We ran rev-vdW-DF2 on adsorbed HfI₄ on the NH-terminated TiN(111) surface, with NH groups occupying all of the next N positions (coverage 1.08 per nm², intact) (remark: an idealized termination) and found that its length of the shortest adsorbate-to-surface Hf-N bond is 2.24 Å.
When Hf(HN(CH3)2)(N(CH3)2)3(NH) adsorbed on Hf/N-terminated HfN(100) is calculated with rev-vdW-DF2 (remark: the program warned about an electronic state), the d(Hf_ads–N_surf), shortest is 2.15 Å, the shortest bond between an Hf atom of the adsorbate and an Hf atom of the surface is 3.16 Å, the d(N_ads–Hf_surf), shortest is 2.12 Å, the longest Hf–N bond in the adsorbed species is 2.47 Å and the longest C–N bond in the adsorbed species is 1.48 Å.
When HfCl₄ on θ-TaN(0001) capped by one full layer of NH standing in for the next N layer (coverage 1.12 per nm², intact) is calculated with r2SCAN+rVV10 (remark: an idealized termination), the length of the shortest adsorbate-to-surface Hf-N bond is 2.28 Å, the shortest H···Cl hydrogen-bond distance (surface N-H donor) is 2.30 Å and the largest Hf-Cl bond length change, adsorbed minus free molecule is 0.167 Å.
We ran r2SCAN+rVV10 on Hf(NMe2)4 adsorbed on bare AlN(10-10) (coverage 0.59 per nm², intact) (remark: partly dissociated, with a bond stretched by over 18%) and found that its length of the shortest adsorbate-to-surface Hf-N bond is 2.24 Å, its length of the shortest adsorbate-to-surface N-Al bond is 1.93 Å, its largest Hf-N bond length change, adsorbed minus free molecule is 0.468 Å, its largest C-N bond length change, adsorbed minus free molecule is 0.043 Å and its largest C-H bond length change, adsorbed minus free molecule is -0.020 Å.
When Hf(NEt2)4 adsorbed on bare β-Mo2N(001) (coverage 0.69 per nm², intact) is calculated with vdW-DF2 (remark: the surface is metastable, as it has a lower form), the length of the shortest adsorbate-to-surface Hf-N bond is 2.31 Å.
When Hf(NMe2)4 adsorbed on amorphous Si3N4 with 4.3 NH2 and 4.3 NH per nm² (coverage 0.86 per nm², intact) is calculated with r2SCAN+rVV10 (remark: one small patch, and a learned potential made the glass; the surface is metastable, as it has a lower form; a bond of the surface opens), the length of the shortest adsorbate-to-surface Hf-N bond is 2.33 Å, the length of the shortest adsorbate-to-surface N-Si bond is 1.83 Å, the largest Hf-N bond length change, adsorbed minus free molecule is 0.329 Å, the largest C-N bond length change, adsorbed minus free molecule is 0.038 Å and the largest C-H bond length change, adsorbed minus free molecule is -0.013 Å.
We ran r2SCAN+rVV10 on HfBr4 adsorbed on amorphous Si2N2O with 1.7 NH2, 3.4 OH and 3.4 NH per nm² (coverage 0.85 per nm², intact) (remark: one small patch, and a learned potential made the glass; the surface is metastable, as it has a lower form) and found that its length of the shortest adsorbate-to-surface Hf-N bond is 2.38 Å, its shortest H···Br hydrogen-bond distance (surface O-H donor) is 2.37 Å and its largest Br-Hf bond length change, adsorbed minus free molecule is 0.132 Å.